Computed values

compound & symmetry & case & method & remark & electron work function [eV] \\
\hline
monoclinic TiTaO4 & No. 13 & (0 0 1) surface plane, 7.5 Å film & optB88-vdW & - & 3.91 \\
CoNi & P-6m2 & (11-20) surface, 3.7 Å film & PBEsol+SOC & - & 4.65 \\
CaFe2SiP & - & (100) thin film, about 8 Å thick, with Y for the outermost Ca & r2SCAN meta-GGA & doubtful: this method may have relaxed the cell to another structure than the given one & 4.08 \\
tetragonal Ta2RuNiSn2 & No. 122 & (1 1 0) surface plane, 6.4 Å film & TASK & - & 4.12 \\
tetragonal TiRuRhZn & No. 99 & (1 1 0) surface plane, 8.6 Å film & TM & - & 4.68 \\
RhAuIn4 & - & (101) thin film, about 7 Å thick ({111} on the underlying cubic axes), with Al for the outermost In & HSE06 hybrid DFT & - & 4.00 \\
tetragonal La2BiTe & No. 141 & (1 0 1) surface plane, 11.6 Å film & DFT (PBEsol) & - & 3.35 \\
Ti4Fe & I4/m & (100) surface, 14.1 Å film & r2SCAN meta-GGA & - & 3.76 \\
B1 AmP & - & (1 1 0) surface plane, 11.9 Å film & HISS & doubtful & 3.31 \\
rhombohedral ZrTe2 & No. 166 & atomically thin sheet, 4 layers & MS-PBEl & doubtful & 4.85 \\
tetragonal Sc3Pt2In & No. 123 & (1 0 1) surface plane, 6.3 Å film & HISS & - & 3.92 \\
Sc3Pd2Al3Si & P-62m & (10-10) surface, 12.2 Å film & DFT (PBEsol) & - & 3.60 \\
cubic Rh3Sn & No. 221 & (1 1 1) surface plane, 4.5 Å film & SCAN+rVV10 & - & 4.72 \\
tetragonal RhCo & No. 141 & (1 1 0) surface plane, 10.2 Å film & r2SCAN meta-GGA & doubtful & 4.55 \\
tetragonal Ni3Ge & No. 139 & (1 0 0) surface plane, 9.0 Å film & HISS & - & 4.78 \\
tetragonal Pd3Al & No. 140 & (1 0 1) surface plane, 6.7 Å film & DFT (PBEsol) & - & 4.96 \\